Simulation summary

## atomic I adsorbed on Si-terminated tetragonal MoSi2(112) precovered with 2.4 (CH3)3CN per nm², 1.65 nm² cell
r²SCAN+rVV10//rev-vdW-DF2 results
remark: the same calculation in rev-vdW-DF2 missed its lab check on clean surfaces; the clean surface's cell may differ in width
change in adsorption energy from the clean surface (positive if weaker): 0.19 eV

## silicon–oxygen bond rupture by F⁻ together with NH4⁺ in water for the Si(CH3)2(OH)–OSiH3 cluster representing a low-k organosilicate, microsolvated by 3 additional H2O, c(preassociated etchant) = 1 mol/L, associative path
LC-ωPBE-D3(BJ)/SMD//B3LYP-D4 results
remark: this method missed its lab check
Gibbs energy of the reactant complex relative to the separated reactants (25 °C): 21.9 kJ/mol
Gibbs energy of the first transition state relative to the separated reactants (Si-F forms, 25 °C): 70.2 kJ/mol
Gibbs energy of the intermediate relative to the separated reactants (adduct, 25 °C): 63.7 kJ/mol
Gibbs energy of the second transition state relative to the separated reactants (Si-O breaks, 25 °C): 81.1 kJ/mol
Gibbs energy of the product complex relative to the separated reactants (25 °C): 40.3 kJ/mol

## diffusion of the pair of substitutional O and a vacancy on N sites along the Σ17 (410)[001] symmetric tilt grain boundary in rock-salt TiN
RPBE results
remark: not checked against measurements
segregation energy from the same defect in bulk TiN (negative if bound): -0.08 eV

## non-crystalline In-Ga oxide of metal composition In:Ga = 1:1, In atom (bonded to 4 O; 2.59 Å from the defect) at interstitial H (charge -1; as a hydroxyl; nearest metals Ga at 2.3 Å, In at 2.6 Å, In at 2.7 Å, Ga at 2.7 Å and Ga at 2.7 Å)
r2SCAN results
remark: not checked against measurements; a learned potential made the glass; metals trap two of the electrons, and in HSE06 such forms are almost never as stable as charge +1; includes a lasting rearrangement of the glass; without the cell's charged background, about 0.2 eV higher per unit of positive charge; with the core hole its sign may differ
initial-state In 1s binding-energy shift (relative to its element's mean in the defect-free film): -0.11 eV
initial-state In 1s binding-energy shift (relative to the same atom without the defect): -0.18 eV

## the reaction Si3H8* → SiH3SiH2SiH2* + H* on Si-terminated IrSi(011) (axes b < a < c) precovered with 5.1 F per nm², 1.57 nm² cell
harmonic transition-state theory on RPBE//rev-vdW-DF2 results
log10 of the backward rate constant in s⁻¹ (300 °C, per site at unit coverages): -0.5

## Janus monolayer of SnS-type SnSiSe2 with the SiSe half above and the SnSe half below, with no polar displacement, on its own relaxed lattice
r²SCAN+rVV10 results
remark: not checked against measurements; the gap closes away from the polar form, so it's sensitive to the k-mesh
energy relative to the polar form: 238.10 meV per 4-atom cell

## amorphous InGaZnO4 (cooled at 270 K/ps), O atom (of a hydroxyl; neighbours Zn at 2.06 Å (which has 4 O), In at 2.11 Å (5 O), Zn at 2.26 Å (5 O); H at 0.978 Å; 0.98 Å from the defect) at interstitial H (charge +1; as a hydroxyl; nearest metals Zn at 2.2 Å, Ga at 2.4 Å, Zn at 2.6 Å, Zn at 2.7 Å and In at 2.7 Å)
r²SCAN with a full core hole results
remark: such values missed their lab check; a learned potential made the glass
shift of the onset of the O K-edge absorption (relative to the same atom without the defect): 1.46 eV
shift of the centroid of the O K-edge absorption (relative to the same atom without the defect): 0.74 eV

## non-crystalline In-Zn oxide of metal composition In:Zn = 2:1, In atom (bonded to 6 O; 3.82 Å from the defect) at an O vacancy (charge +2; the missing O was bonded to 3 In and 1 Zn; nearest metals In at 2.0 Å, Zn at 2.4 Å, In at 2.5 Å, In at 2.6 Å and Zn at 3.2 Å)
r2SCAN results
remark: such values missed their lab check, which had only other elements; a learned potential made the glass
quadrupole coupling C_Q of ¹¹⁵In: -182 MHz
field-gradient asymmetry η: 0.72

## a-InGaZnO (In:Ga:Zn = 5:1:3), O atom (bonded to 1 In, 1 Ga and 1 Zn at 1.83 to 2.08 Å), quenched, defect-free, sample ID 6
LAK on r²SCAN geometries results
remark: such values missed their lab check; a learned potential made the glass
quadrupole coupling C_Q of ¹⁷O: 3.42 MHz

## hydroxylated bixbyite In2O3(111) substrate with 3.4 × 10¹⁴ bridging OH groups/cm², surface In atom (bonded to 5 O; 1.5 Å below the adsorbate-free surface's top heavy atom) beside the adsorbed product of the step O-InMe2* + H2O → O-InMe(OH)* + CH4 (earlier: InMe3 binds at O-H and loses Me as CH4), adsorbed at an areal density of 0.56/nm²
PBEsol ΔSCF on r²SCAN+rVV10 geometries results
remark: its lab check passed, but had no case like this; its calibration, in a metal, may not carry over; the product may have lower forms
core-level In 3d5/2 binding energy (from the vacuum level of the adsorbate-free surface, calibrated to one measured line): 448.67 eV

## As_Si substitution at a Si dangling bond backed by two C and one N, near the interface of nitridated SiO2 on 4H-SiC(11-20), site 0.7 Å into 4H-SiC from slab interface 2
r2SCAN results
remark: one site in one model; not checked against measurements
passivation reaction energy (negative if exothermic) exchanging atoms with grey As and Si (Fermi level at mid-gap of 4H-SiC): 0.36 eV

## gaseous BH(CO), name: carbonylhydridoboron
G0W0@ωB97X-D3(BJ)//ωB97X-D3(BJ) results
remark: not checked against measurements
binding energy of occupied level 7 (counted from the highest, with levels of like energy grouped): 17.9 eV
binding energy of occupied level 8 (counted from the highest, with levels of like energy grouped): 20.5 eV
binding energy of occupied level 9 (counted from the highest, with levels of like energy grouped): 22.1 eV
binding energy of occupied level 10 (counted from the highest, with levels of like energy grouped): 34.2 eV

## zinc-blende InAs in F-43m, #216, La-on-In substitution, uncharged
r²SCAN + T-matrix and Boltzmann transport results
remark: this method missed its lab check; the host's gap nearly or wholly closes in this functional
threshold defect concentration (lowering the lattice thermal conductivity at 300 K by 10%): 1.6e+18 cm⁻³
threshold defect concentration (lowering the lattice thermal conductivity at 300 K by 50%): 5e+19 cm⁻³

## bare AlN (10-10) substrate, surface Al atom (bonded to 3 N, and to C of the adsorbate; 0.1 Å above the adsorbate-free surface's top heavy atom) beside reacted AlMe2(OiPr) (split into C4H10AlO (on Al and N) and CH3 (on Al)), adsorbed at an areal density of 0.59/nm²
PBEsol ΔSCF on r²SCAN+rVV10 geometries results
remark: its lab check passed, but had no case like this; its calibration, in a metal, may not carry over; other products may be lower
core-level Al 2p3/2 binding energy (from the vacuum level of the adsorbate-free surface, calibrated to one measured line): 77.43 eV

## a-C:H (36 at.% H, C96H54), reaction C=C + HCl → C(Cl)-CH of one molecule with one C=C bond, at one 1.34 Å bond picked for a low transition state, with the attacked C bonded to 3 C, and the double bond's other C to 1 H and 2 C at angles of 119° and 126° to the bond, in the product
r²SCAN+rVV10 results
remark: the glass is a bond-switching model
distance from the attacked C to the double bond's other C: 1.52 Å
distance from the attacked C to the molecule's Cl: 1.87 Å
distance from the molecule's Cl to the transferred H: 2.76 Å
distance from the double bond's other C to the transferred H: 1.10 Å

## tetragonal TiSrO3 in I4/mcm, #140, Au-on-Ti substitution, total spin moment of 0 μB in the -1 charge state and 1 μB in the -2 charge state
HSE06 results
remark: one charge is never the lowest (negative U); depends on the cell's size; may include a distortion of the host itself
mass-weighted displacement ΔQ between the charge states (-1/-2): 1.93 amu^½ Å
largest displacement of an atom between the charge states (-1/-2): 0.16 Å